With RPBE on rescaled r2SCAN geometries, we obtain for a free-standing 0.66 nm thick (0001) film of TaSi2 in P6222 (3 atomic layers) (remark: this method missed its lab check on elements' work functions) a Φ of 4.10 eV.
With RPBE//r2SCAN+rVV10, we obtain for initially bare Nb(110), after adsorbing 1.1 N per nm² (0.92 nm² cell) (remark: r2SCAN+rVV10 missed its lab check on level shifts) a surface work function of 4.32 eV and a Δφ vs. the unmodified surface of -0.06 eV.
Calculations on a free-standing 0.62 nm diameter [0001] nanowire of Pt2Al3 in P-3m1 (10 atoms per repeat, as Al6Pt4) with RPBE on rescaled r2SCAN geometries (remark: this method missed its lab check on elements' work functions; counted from a Fermi level inside its gap) yield a Φ of 4.25 eV.
Calculations on Cl-adsorbed Ir(100) (θ = 10.2 Cl/nm², initially adsorbate-free surface) (simulation cell with a 1.18 nm² cross-section parallel to the surface) with r2SCAN+rVV10 (remark: this method missed its lab check on level shifts) yield a surface work function of 5.81 eV and a Δφ vs. the unmodified surface of 0.08 eV.
Calculations on a free-standing (100) nanofilm (thickness 0.8 nm) of CuAl$_{2}$ in #140 (ordered nitrogen adsorption at 3.5 atoms/nm² on the upper face of a slab of 8 atomic planes, each side ending in Al initially 1.09 Å from the Al plane beneath) with r2SCAN (remark: this method missed its lab check on elements' work functions; partly reconstructed from the ideal cut) yield a mean work function φ (upper and lower surfaces) of 4.38 eV.
Calculations on MoO$_{2}$(ads) on Mo(111) (1.2 nm² of surface per periodic cell) with rev-vdW-DF2 yield a work function for an areal density of 0.8 adsorbates per nm² of 4.36 eV, a mean Bader charge per adsorbate at 0.8 per nm² of -1.50 e, a work function for an areal density of 2.5 adsorbates per nm² of 5.01 eV, a mean Bader charge per adsorbate at 2.5 per nm² of -1.27 e, a work function for an areal density of 3.3 adsorbates per nm² of 4.97 eV and a mean Bader charge per adsorbate at 3.3 per nm² of -1.26 e.
Calculations on an isolated [2$\bar{1}$$\bar{1}$0] nanowire with a diameter of 1.08 nm, made of NbSi$_{2}$ in #180 (Nb$_{10}$Si$_{20}$ per period, 30 atoms in total) with PBEsol on rescaled r2SCAN geometries (remark: this method missed its lab check on elements' work functions; partly reconstructed from the ideal cut) yield a Φ of 4.33 eV.
Calculations on a free-standing 1.15 nm diameter [2-1-10] nanowire of Ni2Al3 in P-3m1 (31 atoms per repeat, as Al19Ni12) with r2SCAN (remark: this method missed its lab check on elements' work functions) yield a Φ of 4.24 eV.
With rev-vdW-DF2, we obtain for CH-covered Al-terminated NiAl(100) (1.0 nm² of surface per periodic cell) a work function for an areal density of 9.0 adsorbates per nm² of 3.73 eV, a mean Bader charge per adsorbate at 9.0 per nm² of -2.07 e, a work function for an areal density of 10.0 adsorbates per nm² of 3.57 eV, a mean Bader charge per adsorbate at 10.0 per nm² of -2.03 e, a work function for an areal density of 12.1 adsorbates per nm² of 3.42 eV and a mean Bader charge per adsorbate at 12.1 per nm² of -1.97 e.
Calculations on a free-standing 0.86 nm diameter [110] nanowire of Al3Ti in I4/mmm (D022 structure, 20 atoms per repeat, as Al15Ti5) with PBEsol on rescaled r2SCAN geometries (remark: this method missed its lab check on elements' work functions) yield a Φ of 4.02 eV.
Calculations on initially bare NbN(100), after adsorbing 2.6 H per nm² (0.78 nm² cell) with rev-vdW-DF2//r2SCAN+rVV10 yield a surface work function of 4.55 eV and a Δφ vs. the unmodified surface of 0.99 eV.
With PBEsol on rescaled r2SCAN geometries, we obtain for a free-standing 0.43 nm thick (100) film of W2N in I41/amd (2 atomic layers) (remark: this method missed its lab check on elements' work functions) a Φ of 4.38 eV.